Computed values

Rb3Hg2ZnF9 in P-3m1
functional: r²SCAN
distance to the next valence band: 0.00 eV

Li(NH3)2Br in C2/c
functional: r²SCAN+rVV10
distance to the next valence band: 0.00 eV

Na2UGeO6 in P4_2/m, #84
functional: r²SCAN
distance to the next valence band: 0.00 eV

Ag3ZrBr7 in Cm, #8
functional: r²SCAN+rVV10
distance to the next valence band: 0.44 eV

LaScMoO6 in P312, #149
functional: r²SCAN
distance to the next valence band: 0.14 eV

CsCuS in Pnma, #62
functional: r²SCAN+rVV10
distance to the next valence band: 0.00 eV

Na2PdPtO4 in P2/m
functional: r²SCAN
distance to the next valence band: 0.44 eV

yttrium oxycarbonate (Y2O2(CO3)) in Cmcm, #63
functional: r²SCAN
distance to the next valence band: 0.12 eV